DFT results

crystal	space group	system	theory	result
Br$_2$ClF	P2$_1$/m, #11	-	r²SCAN+rVV10 with independent particles and HSE06's gap	electronic permittivity by independent particles 4.30; Abbe number 12.1; spread of the onset of absorption between polarisations 0.43 eV; limiting solar efficiency of a film 500 nm thick 1.5 %; absorption coefficient at 589 nm 0.00 per μm
In$_2$Sn$_{17}$	P1, #1	-	r²SCAN+rVV10 with independent particles and HSE06's gap	electronic permittivity by independent particles 19.31; spread of the onset of absorption between polarisations 0.05 eV; limiting solar efficiency of a film 30 nm thick 20.4 %; absorption coefficient at 589 nm 56.28 per μm
Cs$_2$TeSe$_2$	Imm2, #44	gap: HSE06, wavelength: 589, thickness: 500	r²SCAN+rVV10 with independent particles and HSE06's gap	electronic permittivity by independent particles 6.45